Compound  Symmetry  Theory  Result
BaCuP  P6₃/mmc  r2SCAN  main component V_zz of the EFG tensor at Cu 13.0 ×10²¹ V/m²; EFG asymmetry parameter η at the Cu site 0.00; absolute value of the nuclear quadrupole coupling constant of copper 69.4 MHz; frequency of the uppermost Cu NQR line 34.7 MHz; main component V_zz of the EFG tensor at P -2.60 ×10²¹ V/m²; EFG asymmetry parameter η at the P site 0.00
K₂NaBO₃  C2  r2SCAN  main component V_zz of the EFG tensor at Na 2.11 ×10²¹ V/m²; EFG asymmetry parameter η at the Na site 0.25; absolute value of the nuclear quadrupole coupling constant of sodium 5.31 MHz; frequency of the uppermost Na NQR line 2.68 MHz; main component V_zz of the EFG tensor at B 2.60 ×10²¹ V/m²; EFG asymmetry parameter η at the B site 0.06
pyrophanite (MnTiO₃)  -  r²SCAN+U  main component V_zz of the EFG tensor at Mn 1.06 ×10²¹ V/m²; EFG asymmetry parameter η at the Mn site 0.00; absolute value of the nuclear quadrupole coupling constant of manganese 8.42 MHz; frequency of the uppermost Mn NQR line 2.53 MHz; main component V_zz of the EFG tensor at Ti 2.58 ×10²¹ V/m²; EFG asymmetry parameter η at the Ti site 0.00
KCuMnS₃  P2₁/m  r2SCAN  main component V_zz of the EFG tensor at K -1.56 ×10²¹ V/m²; EFG asymmetry parameter η at the K site 0.87; absolute value of the nuclear quadrupole coupling constant of potassium 2.28 MHz; frequency of the uppermost K NQR line 1.27 MHz; main component V_zz of the EFG tensor at Cu 1.92 ×10²¹ V/m²; EFG asymmetry parameter η at the Cu site 0.95
RbThTe₂Cl  P2₁/m  r²SCAN+rVV10  main component V_zz of the EFG tensor at Rb -1.34 ×10²¹ V/m²; EFG asymmetry parameter η at the Rb site 0.83; absolute value of the nuclear quadrupole coupling constant of rubidium 4.34 MHz; frequency of the uppermost Rb NQR line 2.41 MHz; main component V_zz of the EFG tensor at Th -8.43 ×10²¹ V/m²; EFG asymmetry parameter η at the Th site 0.97
RbSmGeSe₄  P2₁2₁2₁  r²SCAN+rVV10  main component V_zz of the EFG tensor at Rb 2.96 ×10²¹ V/m²; EFG asymmetry parameter η at the Rb site 0.28; absolute value of the nuclear quadrupole coupling constant of rubidium 9.55 MHz; frequency of the uppermost Rb NQR line 4.84 MHz; main component V_zz of the EFG tensor at Ge -2.20 ×10²¹ V/m²; EFG asymmetry parameter η at the Ge site 0.85
CsAgTiTe3  P21/m  r²SCAN+rVV10  main component V_zz of the EFG tensor at Cs -5.60 ×10²¹ V/m²; EFG asymmetry parameter η at the Cs site 0.91; absolute value of the nuclear quadrupole coupling constant of cesium 0.465 MHz; frequency of the uppermost Cs NQR line 0.091 MHz; main component V_zz of the EFG tensor at Ag 0.63 ×10²¹ V/m²; EFG asymmetry parameter η at the Ag site 0.16
CoRh₂Ir  Cm  r2SCAN  main component V_zz of the EFG tensor at Co -3.94 ×10²¹ V/m²; EFG asymmetry parameter η at the Co site 0.17; absolute value of the nuclear quadrupole coupling constant of cobalt 40.0 MHz; frequency of the uppermost Co NQR line 8.55 MHz
ScTiCo  P6̄2m  r2SCAN  main component V_zz of the EFG tensor at Sc 1.75 ×10²¹ V/m²; EFG asymmetry parameter η at the Sc site 0.55; absolute value of the nuclear quadrupole coupling constant of scandium 9.31 MHz; frequency of the uppermost Sc NQR line 1.93 MHz; main component V_zz of the EFG tensor at Ti 1.23 ×10²¹ V/m²; EFG asymmetry parameter η at the Ti site 0.61
LaYCu₄  Immm  r2SCAN  main component V_zz of the EFG tensor at La -2.02 ×10²¹ V/m²; EFG asymmetry parameter η at the La site 0.02; absolute value of the nuclear quadrupole coupling constant of lanthanum 10.1 MHz; frequency of the uppermost La NQR line 2.16 MHz; main component V_zz of the EFG tensor at Y -1.14 ×10²¹ V/m²; EFG asymmetry parameter η at the Y site 0.67
ZrTi₂Ni  Cmcm  r2SCAN  main component V_zz of the EFG tensor at Zr -5.72 ×10²¹ V/m²; EFG asymmetry parameter η at the Zr site 0.39; absolute value of the nuclear quadrupole coupling constant of zirconium 24.3 MHz; frequency of the uppermost Zr NQR line 7.10 MHz; main component V_zz of the EFG tensor at Ti 3.49 ×10²¹ V/m²; EFG asymmetry parameter η at the Ti site 0.57
C₁₃H₁₁NO₅S  P1̄  r²SCAN+rVV10  main component V_zz of the EFG tensor at N 11.5 ×10²¹ V/m²; EFG asymmetry parameter η at the N site 0.89; absolute value of the nuclear quadrupole coupling constant of nitrogen 5.66 MHz; frequency of the uppermost N NQR line 5.50 MHz; main component V_zz of the EFG tensor at S -19.8 ×10²¹ V/m²; EFG asymmetry parameter η at the S site 0.97
MnAuZn₂  I4/mmm  r2SCAN  main component V_zz of the EFG tensor at Mn 3.25 ×10²¹ V/m²; EFG asymmetry parameter η at the Mn site 0.00; absolute value of the nuclear quadrupole coupling constant of manganese 25.9 MHz; frequency of the uppermost Mn NQR line 7.78 MHz; main component V_zz of the EFG tensor at Zn -0.20 ×10²¹ V/m²; EFG asymmetry parameter η at the Zn site 0.00
Y₆GeAs₅  C2/m  r2SCAN  main component V_zz of the EFG tensor at Ge 1.67 ×10²¹ V/m²; EFG asymmetry parameter η at the Ge site 0.11; absolute value of the nuclear quadrupole coupling constant of germanium 7.93 MHz; frequency of the uppermost Ge NQR line 1.32 MHz
SnVF₂  C2/m  r²SCAN+U+rVV10  main component V_zz of the EFG tensor at Sn 6.67 ×10²¹ V/m²; EFG asymmetry parameter η at the Sn site 0.25; main component V_zz of the EFG tensor at V 1.32 ×10²¹ V/m²; EFG asymmetry parameter η at the V site 0.19; absolute value of the nuclear quadrupole coupling constant of vanadium 1.66 MHz; frequency of the uppermost V NQR line 0.355 MHz
Ti₄AuAlC₂  P6̄m2  r2SCAN  main component V_zz of the EFG tensor at Al -4.54 ×10²¹ V/m²; EFG asymmetry parameter η at the Al site 0.00; absolute value of the nuclear quadrupole coupling constant of aluminum 16.1 MHz; frequency of the uppermost Al NQR line 4.83 MHz; main component V_zz of the EFG tensor at C 0.22 ×10²¹ V/m²; EFG asymmetry parameter η at the C site 0.00
BaAgBiCl₆  P3̄1c  r²SCAN+rVV10  main component V_zz of the EFG tensor at Bi 4.44 ×10²¹ V/m²; EFG asymmetry parameter η at the Bi site 0.00; absolute value of the nuclear quadrupole coupling constant of bismuth 45.3 MHz; frequency of the uppermost Bi NQR line 7.55 MHz; main component V_zz of the EFG tensor at Cl 10.5 ×10²¹ V/m²; EFG asymmetry parameter η at the Cl site 0.53
La₂Ni₃SnGe₄  P4̄m2  r2SCAN  main component V_zz of the EFG tensor at La 5.42 ×10²¹ V/m²; EFG asymmetry parameter η at the La site 0.76; absolute value of the nuclear quadrupole coupling constant of lanthanum 27.0 MHz; frequency of the uppermost La NQR line 5.44 MHz; main component V_zz of the EFG tensor at Sn -8.17 ×10²¹ V/m²; EFG asymmetry parameter η at the Sn site 0.00
Sc₂FeSn₂  C2/m  r2SCAN  main component V_zz of the EFG tensor at Fe 2.77 ×10²¹ V/m²; EFG asymmetry parameter η at the Fe site 0.08
BaPd2As  I41/amd  r²SCAN+rVV10  main component V_zz of the EFG tensor at Ba 9.38 ×10²¹ V/m²; EFG asymmetry parameter η at the Ba site 0.00; absolute value of the nuclear quadrupole coupling constant of barium 53.5 MHz; frequency of the uppermost Ba NQR line 26.8 MHz; main component V_zz of the EFG tensor at As -4.28 ×10²¹ V/m²; EFG asymmetry parameter η at the As site 0.00
Sr₃Pd  Cmcm  r²SCAN+rVV10  main component V_zz of the EFG tensor at Pd -4.67 ×10²¹ V/m²; EFG asymmetry parameter η at the Pd site 0.94; absolute value of the nuclear quadrupole coupling constant of palladium 74.5 MHz; frequency of the uppermost Pd NQR line 19.9 MHz
CaCu₃Ga₅  Cmcm  r2SCAN  main component V_zz of the EFG tensor at Ca -0.51 ×10²¹ V/m²; EFG asymmetry parameter η at the Ca site 0.63; absolute value of the nuclear quadrupole coupling constant of calcium 0.507 MHz; frequency of the uppermost Ca NQR line 0.104 MHz
RuRh₅  Cmmm  r2SCAN  main component V_zz of the EFG tensor at Ru 0.41 ×10²¹ V/m²; EFG asymmetry parameter η at the Ru site 0.80; absolute value of the nuclear quadrupole coupling constant of ruthenium 4.52 MHz; frequency of the uppermost Ru NQR line 1.24 MHz
SrAuAs  P6₃/mmc  r2SCAN  main component V_zz of the EFG tensor at Sr -0.49 ×10²¹ V/m²; EFG asymmetry parameter η at the Sr site 0.00; absolute value of the nuclear quadrupole coupling constant of strontium 3.58 MHz; frequency of the uppermost Sr NQR line 0.597 MHz; main component V_zz of the EFG tensor at As -16.3 ×10²¹ V/m²; EFG asymmetry parameter η at the As site 0.00